Task: estimate the r2SCAN+rVV10 result for L10 PtZn.
Answer: enthalpy of formation -0.63 eV/atom

Task: estimate the HSE06 result for Sc(CN2)F [Amm2, #38].
Answer: enthalpy of formation -1.55 eV/atom

Task: estimate the r2SCAN result for the hafnium osmium silicide Hf2OsSi2 [P4/mbm, #127].
Answer: enthalpy of formation -0.89 eV/atom

Q: What does r2SCAN give for YZrSCl2 [C2/m, #12]?
A: The enthalpy of formation is -1.97 eV/atom.

Task: estimate the r2SCAN result for the scandium titanium beryllium germanide ScTiBe2Ge2 [P63/mmc, #194].
Answer: enthalpy of formation -0.54 eV/atom

Task: estimate the r2SCAN+rVV10 result for WO2Cl2·H2O [Pmn21, #31].
Answer: enthalpy of formation -1.53 eV/atom

Task: estimate the r2SCAN result for the Pt-Cd-In compound PtCdIn [F-43m, #216].
Answer: enthalpy of formation -0.47 eV/atom

Task: estimate the rev-vdW-DF2 result for TlPb2S2F [P3m1, #156].
Answer: enthalpy of formation -0.98 eV/atom

Task: estimate the r2SCAN result for the gallium niobium oxide GaNbO3 [R-3, #148].
Answer: enthalpy of formation -2.20 eV/atom

Q: What does r2SCAN give for the thorium beryllium germanide ThBeGe [P63/mmc, #194]?
A: The enthalpy of formation is -0.71 eV/atom.

Q: What does r2SCAN give for MoPN [P63mc, #186]?
A: The enthalpy of formation is -0.56 eV/atom.

Task: estimate the r2SCAN+rVV10 result for SnI2O6F2 [P21, #4].
Answer: enthalpy of formation -1.12 eV/atom